Simulation summary

elemental silicon-I, Se-Pt pair (Se_Si–Pt_Si), charge 0, spin 1, about C3v symmetry, nucleus: Si with 4 Si at 2.35 to 2.36 Å, 6.0 Å from the atom with the most spin, mean of 3 alike by r2SCAN on HSE06 geometries (remark: the ground state is unsure; sensitive to the k-mesh; the isotropic part lacks core polarization) -> isotropic ²⁹Si hyperfine coupling a -5.91 MHz, axial ²⁹Si hyperfine coupling b (A∥ = a + 2b) -0.97 MHz
amorphous Ga-Zn oxide (Ga:Zn = 5:1), Ga atom (bonded to 4 O; to 5 O without the defect; 3.85 Å from the defect) at interstitial H (charge -1; as H on metal; nearest metals Ga at 1.5 Å, Zn at 2.0 Å, Ga at 3.0 Å, Ga at 3.3 Å and Ga at 3.3 Å) by DFT (r2SCAN) (remark: not checked against measurements; a learned potential made the glass; usually not the lowest form at this charge; includes a lasting rearrangement of the glass; without the cell's charged background, about 0.2 eV higher per unit of positive charge; with the core hole its sign may differ) -> initial-state Ga 1s binding-energy shift (relative to its element's mean in the defect-free film) 0.18 eV, initial-state Ga 1s binding-energy shift (relative to the same atom without the defect) 0.00 eV
bare rutile GeO2(110), recoil ejection of Ge from the surface, kick along the outward normal to the Ge atom, which has 6 Ge-O bonds to the surface and lies 1.09 Å below the highest atom, 1.07 nm² cell at 0 K by PBEsol on r2SCAN geometries (remark: not checked against measurements) -> frozen-atom removal energy (to take neutral Ge far away with every atom frozen) 15.88 eV
non-polar orthorhombic (Pbcn) HfO2 with Sr on 6.25% of the cation sites and compensating vacancies on 3.12% of the O sites, with the dopants filling adjacent cation planes in turn, normal to the polar phase's c axis, supercell of Hf₃₀Sr₂O₆₂, σ_ij = 0 for all components by HSE06 on r2SCAN+rVV10 geometries (remark: not checked against measurements) -> energy relative to the polar Pca21 phase 29.1 meV per formula unit
amorphous In-Ga oxide (In:Ga = 1:5), O atom (neighbours Ga at 1.88 Å (which has 5 O), Ga at 2.01 Å (5 O), In at 2.23 Å (5 O), In at 2.65 Å (6 O)), defect-free, quenched sample 5, 1 eV broadening, energy scale calibrated to ZnO's measured peak by LAK with a full core hole on r2SCAN geometries (remark: such values missed their lab check; a learned potential made the glass) -> onset of the O K-edge absorption (where the cross-section reaches 0.25 Mb) 531.95 eV, centroid of the O K-edge absorption (over 528 to 548 eV) 538.54 eV, peak energy of the O K-edge absorption (1st of 3 peaks) 534.0 eV, peak energy of the O K-edge absorption (2nd of 3 peaks) 538.9 eV, peak energy of the O K-edge absorption (3rd of 3 peaks) 541.3 eV
adsorbate-free Cu(100), C atom (in C5H5Mg; bonded to H, 2 C and Mg; one of 5 alike) of reacted MgCp2 (split into C5H5Mg (on Cu) and C5H5 (on Cu)), at a coverage of 0.99/nm² by PBEsol ΔSCF on r2SCAN+rVV10 geometries (remark: its lab check passed, but had no case like this; other products may be lower; a charge-transfer final state, so the main line may lie higher) -> core-level C 1s binding energy (from the Fermi level, calibrated to one measured line) 284.50 eV
gaseous Si(NiPr2), name: (diisopropylamido)silicon by binary-encounter-Bethe (BEB) theory on G0W0 levels//ωB97X-D3(BJ) (remark: not checked against measurements) -> electron energy at the peak of the ionization cross section 68 eV
C2/m β-Ga₂O₃ with 1.67% Tl substitution on the Ga sublattice (6.3×10²⁰ dopants/cm³), ordered array of neutral impurities, 6 nearest-neighbor O, pure host's r2SCAN lattice, local symmetry C_s, spin-orbit coupling neglected by DFT (r2SCAN) (remark: not checked against measurements; another form is close in energy, and other methods may prefer it) -> number of free carriers per dopant in the host's bands 0.00
bare GaAs(110), etch step *Ga + *AsH2 + HF(g) → *Ga-F + AsH3(g) (HF turning AsH2 into AsH3; once the site has reacted with 2 HF), 1.35 nm² cell by r2SCAN+rVV10 (remark: not checked against measurements) -> adsorption energy before reaction (negative if bound) -0.50 eV, reaction energy (from the separated reactants to the separated products) 0.27 eV, reaction energy (from the separated reactants to the separated products, at the best site found) -0.13 eV, reaction energy (from the separated reactants to the adsorbed products, before desorption) -0.84 eV
amorphous indium-zinc oxide (5:1 In:Zn), O atom (bonded to 3 In at 2.01 to 2.17 Å), undefected host, quenched structure no. 3 by DFT (r2SCAN) (remark: such values missed their lab check; a learned potential made the glass) -> quadrupole coupling C_Q of ¹⁷O -3.64 MHz, field-gradient asymmetry η 0.89
SnF4(001), reaction SnBr* + 3 F* → Sn vacancy + SnF3Br(g) at a top Sn atom (originally bonded to 6 F), 1.65 nm² cell by r2SCAN+rVV10 (remark: not checked against measurements) -> desorption energy of the etch product 4.43 eV
bilayer of PtSSe (Se-Pt-S from the bottom) on H-MoTe2 in AbA CaB stacking, anion positions in capital letters, lowest plane first, strained to remove the lattice mismatch by optB86b-vdW (remark: not checked against measurements) -> valence band maximum relative to the vacuum above -5.911 eV, conduction band minimum relative to the vacuum above -5.046 eV
reaction Ni(Me-amd)2(g) + 4 SiH3Cl(g) → NiSi2(s) + 2 CH3NC(CH3)NCH2(g) + 2 SiCl2(g) + 7 H2(g), Me-amd: N,N'-dimethylacetamidinate by ωB97M(2) with measured sublimation enthalpies and rev-vdW-DF2's formation energy of the solid (remark: the same calculation in ωB97M-V missed its lab check) -> reaction enthalpy at 298 K 3.78 eV
decomposition of adsorbed Si₃H₈ to adsorbed SiH₃SiHSiH₃ and adsorbed H on silicon-terminated tetragonal WSi₂(112) with 9.6 extra silicon atoms preadsorbed per square nanometer, periodic surface cell of 1.24 square nanometres by harmonic transition-state theory on rev-vdW-DF2 (remark: this method missed its lab check on clean surfaces' barriers) -> log10 of the forward rate constant in s⁻¹ (200 °C) 9.3, log10 of the forward rate constant in s⁻¹ (300 °C) 9.7, log10 of the forward rate constant in s⁻¹ (400 °C) 10.0, log10 of the reaction probability per collision from the gas (300 °C) -0.6
zirconium segregated at the Cu(001)∥TiN(001) coincidence interface, areal solute density 1/0.83 nm⁻², commensurate 13:9 surface cells, θ = 33.7°, ε(TiN) = 1.5%, 1.5% by DFT-PBEsol (remark: the same calculation in r2SCAN missed its lab check; an idealized interface, with no sites tried inside the TiN) -> Rice-Wang change in the work of separation per solute atom (negative if embrittling) (solute on the Cu fracture surface) 0.95 eV
ordered Hf₀.₅Zr₀.₅O₂ in Pc, W-La pair (W_Hf–La_Zr), polar orthorhombic phase, Hf and Zr in alternate (001) planes, charge 0, spin 1/2, about C1 symmetry, nucleus: O with 1 W at 2.09 Å, 2 Zr at 2.15 to 2.37 Å and 1 Hf at 2.22 Å, 2.09 Å from the atom with the most spin by r2SCAN on HSE06 geometries (remark: in a test radical the isotropic part was over 25% off the all-electron value) -> isotropic ¹⁷O hyperfine coupling a -4.05 MHz, axial ¹⁷O hyperfine coupling b (A∥ = a + 2b) -4.61 MHz
cubic carbon in Fd3̄m, Be-Be pair (Be_C–Be_C), charge +1, spin 1/2, about Cs symmetry, nucleus: C with 4 C at 1.54 to 1.56 Å, 2.46 Å from the atom with the most spin by r2SCAN on HSE06 geometries -> net spin on the atom (in its Voronoi cell) 0.025 electrons
cubic niobium(III) nitride in Fm3̄m, stretched along [210], otherwise unconstrained by DFT-PBEsol (remark: in r2SCAN the structure is unstable, or nearly so, even before it's strained) -> true tensile stress (at 1% tensile strain) 3.13 GPa, true tensile stress (at 2.5% tensile strain) 8.15 GPa, true tensile stress (at 5% tensile strain) 14.3 GPa, true tensile stress (at 6.2% tensile strain) 16.7 GPa, true tensile stress (at 6.6% tensile strain) 16.9 GPa, true tensile stress (at 7.5% tensile strain) 16.2 GPa
orthorhombic disilicon dinitride oxide in Cmc2₁, O-F pair (O_N–F_O), charge +1, spin 1/2, about C1 symmetry, nucleus: Si with 2 N at 1.71 Å and 1 O at 1.86 Å, with the most spin by DD-PBE0 on HSE06 geometries (remark: this charge is never the stable one) -> net spin on the atom (in its Voronoi cell) 0.560 electrons
V_O near the orthorhombic Hf₀.₅Zr₀.₅O₂(100)/amorphous SiO₂ interface, 1.8 Å into the amorphous SiO2 from interface 1, total charge 0, reaction: Si-Si + HF → Si-F + H-Si by RPBE (remark: one path at one site in one model; an end point may not be fully relaxed; may include a change elsewhere in the stack; the path dips below its end; the products have a lower arrangement; not checked against measurements) -> reverse barrier 1.19 eV, reaction energy (final less initial state) 0.54 eV
the gas-phase dissociative electron attachment e⁻ + AlMe2(iPr-amd) → AlMe2 + iPr-amd⁻, iPr-amd: N,N'-diisopropylacetamidinato by PBE0-D3(BJ)//ωB97X-D3(BJ) (remark: not checked against measurements) -> thermochemical threshold energy at 0 K 3.29 eV
amorphous indium gallium zinc oxide with an atomic ratio of In:Ga:Zn = 3:2:1, O atom (bonded to 2 In and 1 Ga; 2.62 Å from the defect) at interstitial H (charge -1; as a hydroxyl; nearest metals In at 2.6 Å, In at 2.6 Å, Ga at 2.7 Å, In at 2.7 Å and Ga at 3.0 Å) by DFT (r2SCAN) (remark: not checked against measurements; a learned potential made the glass; it may ionize in a larger cell; metals trap two of the electrons, and in HSE06 such forms are almost never as stable as charge +1; without the cell's charged background, about 0.2 eV higher per unit of positive charge; with the core hole its sign may differ) -> initial-state O 1s binding-energy shift (relative to its element's mean in the defect-free film) -0.38 eV, initial-state O 1s binding-energy shift (relative to the same atom without the defect) -0.12 eV
the reaction Ni(dmap)2* → Ni(dmap)* + dmap* on Al-terminated Ni2Al3(10-11), dmap: 1-dimethylamino-2-propoxide by harmonic transition-state theory on r2SCAN+rVV10//rev-vdW-DF2 (remark: the same calculation in rev-vdW-DF2 missed its lab check on barriers) -> log10 of the forward rate constant in s⁻¹ (200 °C) 8.2, log10 of the forward rate constant in s⁻¹ (300 °C) 9.1, log10 of the forward rate constant in s⁻¹ (400 °C) 9.7, log10 of the backward rate constant in s⁻¹ (300 °C, per site at unit coverages) 1.1, log10 of the reaction probability per collision from the gas (300 °C) 0.0
cleavage of CH₂N* into HCN* + H* on a D0₂₃ ZrAl₃(110) slab terminated by Al by RPBE//rev-vdW-DF2 (remark: not checked against measurements) -> reaction energy (each species adsorbed separately) 0.70 eV
amorphous indium gallium zinc oxide with an atomic ratio of In:Ga:Zn = 2:1:2, O atom (neighbours Zn at 1.95 Å (which has 4 O), Zn at 2.00 Å (4 O), Zn at 2.05 Å (5 O), In at 2.34 Å (5 O); 2.66 Å from the defect) at an O vacancy holding one H (charge -1; as H on metal; the missing O was bonded to 1 In, 1 Ga and 1 Zn; nearest metals Ga at 1.8 Å, Zn at 1.9 Å, Zn at 2.5 Å, In at 2.7 Å and Ga at 3.6 Å) by HSE06 ΔSCF on r2SCAN geometries (remark: not checked against measurements; a learned potential made the glass; it may ionize in a larger cell; metals trap two of the electrons, and in HSE06 such forms are almost never as stable as charge +1; without the cell's charged background, about 0.2 eV higher per unit of positive charge) -> core-level O 1s binding-energy shift (relative to its element's mean in the defect-free film) -0.73 eV
Zn on Hf's site near the interface of amorphous HfO2 on amorphous In3GaZn2O8, 2.5 Å into the amorphous HfO2 from interface 2, at a site bonded to 7 O, Fermi level at the VBM of amorphous In3GaZn2O8, against hcp Zn and hcp Hf by DFT (r2SCAN) (remark: one site in one model; not checked against measurements) -> formation energy (charge -1) 10.48 eV, formation energy (charge -2) 10.83 eV
3C-carborundum, Mn on the Si site (Mn_Si), 3C polytype, charge -1, spin 2, about Cs symmetry, nucleus: Si with 4 C at 1.86 to 1.90 Å, 3.07 Å from the atom with the most spin, mean of 4 alike, the higher in isotropic coupling's size of 2 such by PBEsol on HSE06 geometries -> net spin on the atom (in its Voronoi cell) 0.023 electrons
gas-phase reaction MoH2Cp2 + Si(OOH)(OSiH3)3 → MoH(OOSi(OSiH3)3)Cp2 + H2, second reactant: a molecular model of a hydroperoxide; surface modeled: silica by PBE0-D3(BJ)//ωB97X-D3(BJ) (remark: not checked against measurements) -> reaction enthalpy at 298 K -32.9 kJ/mol
Mn substituted for Ti at the (101) twin boundary in TiSi₂ (C54 structure), areal solute density 1.24 atoms/nm², lattice parameters ordered a < b < c by DFT (r2SCAN) -> shortest Mn-Si distance 2.45 Å, Bader charge of the Mn solute 0.27 e, expansion normal to the boundary, relative to the clean one -0.06 Å
amorphous In-Ga-Zn oxide (In:Ga:Zn = 2:1:3), In atom (bonded to 6 O; 3.15 Å from the defect) (the higher in shift of 2 such) at interstitial H (charge -1; as a hydroxyl; nearest metals Zn at 2.5 Å, In at 2.7 Å, Zn at 2.7 Å, Zn at 2.8 Å and In at 3.1 Å) by DFT (r2SCAN) (remark: not checked against measurements; a learned potential made the glass; metals trap two of the electrons, and in HSE06 such forms are almost never as stable as charge +1; includes a lasting rearrangement of the glass; without the cell's charged background, about 0.2 eV higher per unit of positive charge; with the core hole its sign may differ) -> initial-state In 1s binding-energy shift (relative to its element's mean in the defect-free film) -0.25 eV, initial-state In 1s binding-energy shift (relative to the same atom without the defect) 0.06 eV
cubic tantalum(IV) carbide in Fm3̄m, vacancy-mediated Cd diffusion, Ta-site substitutional–vacancy pair, vacancy also on the Ta site by DFT (r2SCAN) (remark: not checked against measurements; an upper bound; activation energies built on it missed their lab check) -> migration barrier (in all three dimensions) 5.15 eV, top of the highest hop in which the guest moves (above the lowest guest-vacancy pair) 1.32 eV
the reaction CF3CHO* → CF3CO* + H* on Ir(100) by rev-vdW-DF2 (remark: not checked against measurements) -> reaction energy (each species adsorbed separately) -0.87 eV